According to r2SCAN with a full core hole, an O atom (neighbours Ga at 1.83 Å (which has 5 O), In at 2.08 Å (6 O), In at 2.12 Å (5 O)) in amorphous InGaZnO4 (cooled at 3 K/ps) (defect-free, quenched sample 5, 1 eV broadening, energy scale calibrated to ZnO's measured peak) (remark: not checked against measurements; a learned potential made the glass) has an O K-edge absorption intensity at the top of peak 1 of 3 (as a cross section) of 0.84 Mb, a σ_abs at O K-edge peak 2 of 3 of 0.91 Mb and an O K-edge NEXAFS cross section at the 3rd of 3 maxima of 0.83 Mb.

At the r2SCAN with a full core hole level, an O atom (neighbours Ga at 1.87 Å (which has 4 O), Ga at 1.99 Å (5 O), In at 2.06 Å (4 O); 3.91 Å from the defect) at an O vacancy (charge 0; the missing O was bonded to 3 Ga; nearest metals Ga at 1.4 Å, Ga at 1.9 Å, Ga at 2.3 Å, In at 3.4 Å and Ga at 3.7 Å) in amorphous In-Ga oxide (In:Ga = 1:1) (1 eV broadening, energy scale calibrated to ZnO's measured peak) (remark: not checked against measurements; a learned potential made the glass) shows an O K-edge absorption intensity at the top of peak 1 of 5 (as a cross section) of 1.01 Mb, a σ_abs at O K-edge peak 2 of 5 of 0.74 Mb, an O K-edge NEXAFS cross section at the 3rd of 5 maxima of 0.69 Mb, an absolute height of the 4th of 5 oxygen K-edge XAS peaks of 0.77 Mb and an absolute height of the 5th of 5 oxygen K-edge XAS peaks of 0.51 Mb.

At the r2SCAN with half a core hole level, an O atom (of a hydroxyl; neighbours Ga at 1.88 Å (which has 4 O), In at 2.15 Å (6 O); H at 0.988 Å; 0.99 Å from the defect) at interstitial H (charge +1; as a hydroxyl; nearest metals Ga at 2.4 Å, In at 2.5 Å, Ga at 2.5 Å, Ga at 2.8 Å and Ga at 3.0 Å) in amorphous In-Ga-Zn oxide (In:Ga:Zn = 2:3:1) (1 eV broadening, energy scale calibrated to ZnO's measured peak) (remark: not checked against measurements; a learned potential made the glass; includes a lasting rearrangement of the glass) shows an O K-edge absorption intensity at the top of peak 1 of 2 (as a cross section) of 0.68 Mb and a σ_abs at O K-edge peak 2 of 2 of 1.41 Mb.

At the r2SCAN with a full core hole level, an O atom (neighbours Ga at 1.90 Å (which has 4 O), Zn at 1.98 Å (4 O), In at 2.13 Å (5 O); 1.72 Å from the defect) at an O vacancy (charge +2; the missing O was bonded to 3 In and 1 Ga; nearest metals Ga at 2.2 Å, In at 2.3 Å, In at 2.4 Å, In at 2.5 Å and Zn at 3.2 Å) in amorphous In-Ga-Zn oxide (In:Ga:Zn = 3:1:2) (1 eV broadening, energy scale calibrated to ZnO's measured peak) (remark: not checked against measurements; a learned potential made the glass) shows an O K-edge absorption intensity at the top of peak 1 of 4 (as a cross section) of 1.51 Mb, a σ_abs at O K-edge peak 2 of 4 of 0.55 Mb, an O K-edge NEXAFS cross section at the 3rd of 4 maxima of 0.54 Mb and an absolute height of the 4th of 4 oxygen K-edge XAS peaks of 0.36 Mb.

According to LAK with a full core hole on r2SCAN geometries, an O atom (neighbours Ga at 1.81 Å (which has 4 O), Zn at 1.98 Å (4 O), In at 2.08 Å (5 O)) in amorphous 1:4:1 indium-gallium-zinc oxide (defect-free, quenched sample 4, 1 eV broadening, energy scale calibrated to ZnO's measured peak) (remark: not checked against measurements; a learned potential made the glass) has an O K-edge absorption intensity at the top of peak 1 of 3 (as a cross section) of 0.89 Mb, a σ_abs at O K-edge peak 2 of 3 of 0.81 Mb and an O K-edge NEXAFS cross section at the 3rd of 3 maxima of 0.42 Mb.

According to r2SCAN with half a core hole, an O atom (neighbours In at 2.10 Å (which has 6 O), In at 2.19 Å (6 O), In at 2.34 Å (6 O), In at 2.38 Å (6 O)) in In-Ga-O in the amorphous phase (In:Ga at. ratio 2:1) (defect-free, quenched sample 7, 1 eV broadening, energy scale calibrated to ZnO's measured peak) (remark: not checked against measurements; a learned potential made the glass) has an O K-edge absorption intensity at the top of peak 1 of 4 (as a cross section) of 1.31 Mb, a σ_abs at O K-edge peak 2 of 4 of 0.93 Mb, an O K-edge NEXAFS cross section at the 3rd of 4 maxima of 0.87 Mb and an absolute height of the 4th of 4 oxygen K-edge XAS peaks of 0.35 Mb.